First-principles data

Q: What does harmonic transition-state theory on r2SCAN+rVV10//rev-vdW-DF2 give for the step CH$_{3}$CH(CH$_{3}$)OH* → CH$_{3}$CH(CH$_{2}$)OH* + H* on hfac-precovered Ru(0001) (1.3 hfac/nm²) (1.59 nm² cell, hfac: hexafluoroacetylacetonate) (remark: the same calculation in rev-vdW-DF2 missed its lab check on clean surfaces' barriers; may be too fast, as any rise to the separated fragments isn't counted)?
A: The log10 of the forward rate constant in s⁻¹ (200 °C) is 7.2, the log10 of the forward rate constant in s⁻¹ (300 °C) is 8.0 and the log10 of the forward rate constant in s⁻¹ (400 °C) is 8.6.

Task: estimate the optB88-vdW//rev-vdW-DF2 result for the reaction CO* → C* + O* on Al-terminated RuAl(100) precovered with 11.2 CO per nm² (1.07 nm² surface supercell) (remark: the same calculation in rev-vdW-DF2 missed its lab check on clean surfaces' barriers; the surface itself rearranges).
Answer: activation barrier from the adsorbed reactant 2.24 eV and energy of the transition state relative to the gas-phase reactant 2.13 eV

Task: estimate the HISS + transition-state theory with a kT/h prefactor result for threefold-coordinated Ge atom bonded to two Ge and one O, close to the GeO$_{2}$/Ge(001) interface (0.9 Å into the Ge from interface 1, total charge 0, reaction: Ge-H + NH3 → Ge-NH2 + H2) (remark: one path at one site in one model; the bonds that change differ from those named; an end point may not be fully relaxed; may include a change elsewhere in the stack; more than one step, with one saddle converged; not checked against measurements).
Answer: log10 of the zero-point-corrected reverse rate per second (at 125 °C) -13.5 and log10 of the zero-point-corrected reverse rate per second (at 400 °C) -2.5

Task: estimate the r²SCAN result for Ti substituting for Ir at the Σ3 (112)[1-10] symmetric tilt grain boundary in CsCl-type IrAl (substituting for Ir 1.4 Å from the boundary plane, one solute atom per 0.88 nm²) (remark: not checked against measurements).
Answer: segregation energy from a substitutional site in bulk IrAl (negative if bound) -0.50 eV

Task: estimate the r²SCAN result for interstitial B (B$_{i}$) diffusion in Ni$_{2}$Al$_{3}$ [P-3m1, no. 164] (resting configuration: B on an Ni site, Ni pushed out, highest-energy saddle for in-plane (001) diffusion, B bonded to 3 Ni and 3 Al, Al atoms shifted from lattice positions) (remark: rough, from a coarse k-mesh).
Answer: relaxation volume 5.6 Å³

Q: What does RPBE//rev-vdW-DF2 give for SiH$_{2}$CH$_{3}$/NbSi$_{2}$(10-12) (Si-terminated, Si precoverage 13.7 nm⁻²) (1.53 nm² surface supercell) (remark: the same calculation in rev-vdW-DF2 missed its lab check on clean surfaces; the layer has a lower arrangement that the search missed)?
A: The formation energy (against CH4(g), SiH4(g) and H2(g)) is 0.00 eV and the change in adsorption energy from the clean surface (positive if weaker) is 0.07 eV.

Task: estimate the r²SCAN result for an O atom (bonded to 1 Ga and 2 Zn at 1.81 to 1.94 Å) in amorphous Ga-Zn oxide (Ga:Zn = 1:2) (defect-free, quenched sample 3) (remark: such values missed their lab check; a learned potential made the glass).
Answer: quadrupole coupling C_Q of ¹⁷O 4.66 MHz and field-gradient asymmetry η 0.42

Q: What does r2SCAN on HSE06 geometries give for the N self-interstitial complexed with Ga-site Mn in gallium nitride (charge -1, spin 2, about Cs symmetry, nucleus: Ga with 4 N at 1.92 to 1.96 Å, 3.19 Å from the atom with the most spin, mean of 2 alike) (remark: the isotropic part lacks core polarization; in a test radical the isotropic part was over 25% off the all-electron value)?
A: The isotropic ⁶⁹Ga hyperfine coupling a is 14.2 MHz and the axial ⁶⁹Ga hyperfine coupling b (A∥ = a + 2b) is 0.78 MHz.